{"formula": "intermetallic Ni2IrGa3", "sg": "P4/mmm", "xc": "DFT-r2SCAN", "unscreened plasma energy of free electrons [eV]": 5.65, "least unscreened plasma energy over polarisations [eV]": 5.09, "lowest plasmon [eV]": 19.78, "plasmonic quality −ε1/ε2 at 633 nm": 0.14, "sunlight absorbed by an opaque piece [%]": 43, "daylight through a 10 nm film [%]": 34}
{"formula": "Cs3SbF6", "sg": "R3", "xc": "DFT-r2SCAN", "volume [Å³/atom]": 23.5}
{"formula": "β-RbMnCl3·2H2O", "xc": "r2SCAN+U", "Neel temperature [K]": 3.8, "mean field temperature [K]": 6.8, "Curie Weiss temperature [K]": -2.3, "magnon bandwidth [meV]": 1.0, "fastest magnon speed [km/s]": 0.39, "slowest magnon speed [km/s]": 0.10, "expt.": "RbMnCl3(H2O)2 (α, Pcca): Néel temperature 4.56 K (NMR)"}
{"formula": "rubidium potassium silver arsenide RbKAgAs", "sg": "Ama2", "xc": "r2SCAN+rVV10", "mean Bader basin volume (Rb) [Å³]": 28.6, "mean Bader basin volume (K) [Å³]": 23.5, "mean Bader basin volume (Ag) [Å³]": 30.4, "mean Bader basin volume (As) [Å³]": 39.9}
{"formula": "TlPdPS4", "sg": "I4/mcm", "xc": "DFT-HSE06", "calculated band gap [eV]": 1.94}
{"formula": "barium palladium selenide BaPdSe2", "sg": "Cmcm", "xc": "r2SCAN+rVV10", "volume [Å³/atom]": 28.1}
{"formula": "intermetallic InGaBi", "sg": "P2_1/m", "xc": "r2SCAN+rVV10", "field gradient Vzz (In) [×10²¹ V/m²]": -5.03, "field gradient's asymmetry (In)": 0.91, "quadrupole coupling size (In) [MHz]": 93.9, "highest NQR line (In) [MHz]": 14.5, "field gradient Vzz (Ga) [×10²¹ V/m²]": -4.69, "field gradient's asymmetry (Ga)": 0.62}
{"formula": "intermetallic Rh5IrZn6", "sg": "Cmmm", "xc": "DFT-r2SCAN", "states at Fermi level with spin-orbit coupling [per eV per atom]": 0.57, "cohesive energy with spin-orbit coupling [eV/atom]": 3.85}
{"formula": "strontium aluminum antimonide Sr4AlSb4", "sg": "P4_2/nmc", "xc": "r2SCAN+rVV10", "quadrupole coupling size (Al) [MHz]": 0.959, "highest NQR line (Al) [MHz]": 0.288, "field gradient Vzz (Sb) [×10²¹ V/m²]": 13.9, "field gradient's asymmetry (Sb)": 0.34, "quadrupole coupling size (Sb) [MHz]": 183, "highest NQR line (Sb) [MHz]": 53.7}
{"formula": "manganese tin molybdenum oxide MnSnMoO6", "sg": "P4_2nm", "xc": "DFT-HSE06", "calculated band gap [eV]": 1.67}
{"formula": "gold aluminum bromide AuAlBr5", "sg": "C2/c", "xc": "r2SCAN+rVV10", "formation energy [eV/atom]": -0.72}
{"formula": "scandium zinc silicide Sc2ZnSi2", "sg": "C2/m", "xc": "DFT-r2SCAN", "volume [Å³/atom]": 17.1}
{"formula": "intermetallic LaPdAgSn2", "sg": "P4/nmm", "xc": "DFT-r2SCAN", "states at the Fermi level per eV per atom of its element (La 5d)": 0.52, "states at the Fermi level per eV per atom of its element (La 4f)": 0.11, "states at the Fermi level per eV per atom of its element (Pd 4d)": 0.19, "states at the Fermi level per eV per atom of its element (Ag 4d)": 0.057, "states at the Fermi level per eV per atom of its element (Sn 5s)": 0.047, "states at the Fermi level per eV per atom of its element (Sn 5p)": 0.36}
{"formula": "ordered Rb0.5Na0.5PuCl4", "sg": "P2/m", "xc": "DFT-HSE06", "calculated least direct gap [eV]": 3.64}
{"formula": "Sc2TiRh5B2", "sg": "P4/mbm", "xc": "DFT-r2SCAN", "mean Bader charge (Sc) [e]": 1.66, "mean Bader charge (Ti) [e]": 1.48, "mean Bader charge (Rh) [e]": -0.90, "mean Bader charge (B) [e]": -0.15}
{"formula": "cesium lithium bromide CsLi2Br3", "sg": "Immm", "xc": "r2SCAN+rVV10 shifted to the HSE06 gap", "refractive index at 589 nm (along a)": 1.76, "refractive index at 589 nm (along b)": 1.77, "refractive index at 589 nm (along c)": 1.75}
{"formula": "intermetallic LaRhAu", "sg": "Pmma", "xc": "DFT-r2SCAN", "unscreened plasma energy of free electrons [eV]": 3.64, "least unscreened plasma energy over polarisations [eV]": 3.17, "lowest plasmon [eV]": 10.26, "sunlight absorbed by an opaque piece [%]": 48, "daylight through a 10 nm film [%]": 18, "width of hyperbolic range [eV]": 0.00}
{"formula": "TiSb3S8", "sg": "R-3m", "xc": "r2SCAN+rVV10", "width of hyperbolic range [eV]": 0.36, "mean interband ε2 from 800 to 2500 nm": 7.5}
{"formula": "BaSr2In3", "sg": "P4/mmm", "xc": "DFT-r2SCAN", "mean Bader charge (Ba) [e]": 1.11, "mean Bader charge (Sr) [e]": 1.28, "mean Bader charge (In) [e]": -1.22}
{"formula": "KCuAsCl6", "sg": "C2", "xc": "r2SCAN+rVV10", "electron mass (at 14° from the normal to the bc plane) [m_e]": 5.6, "electron mass (at 14° from c) [m_e]": 9.4, "electron mass (along b) [m_e]": 18}
{"formula": "YNiGeSi", "sg": "Cmcm", "xc": "DFT-r2SCAN", "elastic constant (C44) [GPa]": 77.7, "elastic constant (C55) [GPa]": 62.2, "elastic constant (C66) [GPa]": 57.8}
{"formula": "intermetallic Mg5Zr", "sg": "P-1", "xc": "DFT-r2SCAN", "resistivity times mean free path along worst axis [×10⁻¹⁶ Ω m²]": 18.2}
{"formula": "strontium neptunium vanadium oxide SrNpVO6", "sg": "P312", "xc": "DFT-r2SCAN", "calculated band gap [eV]": 0.36}
{"formula": "GdYAg2O4", "sg": "P-3m1", "xc": "DFT-r2SCAN", "formation energy [eV/atom]": -2.43}
{"formula": "ZrTi2B6", "sg": "P6/mmm", "xc": "DFT-r2SCAN", "volume [Å³/atom]": 9.2}
{"formula": "Hf3Ni2Pd2As4", "sg": "Pm", "xc": "DFT-r2SCAN", "mean Bader charge (Hf) [e]": 1.70, "mean Bader charge (Ni) [e]": -0.18, "mean Bader charge (Pd) [e]": -0.47, "mean Bader charge (As) [e]": -0.95}
{"formula": "bismuth scandium fluoride BiScF6", "sg": "R-3", "xc": "DFT-r2SCAN", "bulk over shear modulus": 0.47, "longitudinal sound speed [km/s]": 2.37, "transverse sound speed [km/s]": 1.77, "mean sound speed [km/s]": 1.90, "Debye temperature [K]": 217, "minimum lattice thermal conductivity [W/(m K)]": 0.49}
{"formula": "NiIrZn2", "sg": "P4/mmm", "xc": "DFT-r2SCAN", "reflectance (450 nm) [%]": 59, "reflectance (550 nm) [%]": 58, "reflectance (633 nm) [%]": 59, "reflectance (650 nm) [%]": 59}
{"formula": "silver manganese iodide AgMn5I12", "sg": "C2/m", "xc": "r2SCAN+U+rVV10", "sizes of spin moments (with spin-orbit coupling, Mn) [μB]": 4.61, "net spin moment (with spin-orbit coupling) [μB per formula unit]": 24.06}
{"formula": "Zr4SnGeC2", "sg": "P-6m2", "xc": "DFT-r2SCAN", "bulk modulus [GPa]": 146}
{"formula": "intermetallic Ca2NiSn3", "sg": "Cm", "xc": "DFT-r2SCAN", "reflectance (450 nm) [%]": 53, "reflectance (550 nm) [%]": 53, "reflectance (633 nm) [%]": 54, "reflectance (650 nm) [%]": 55}
{"formula": "LiEu2IrO6", "sg": "P21/c", "xc": "DFT-r2SCAN", "mean Bader charge (Li) [e]": 0.91, "mean Bader charge (Eu) [e]": 2.01, "mean Bader charge (Ir) [e]": 2.08, "mean Bader charge (O) [e]": -1.17}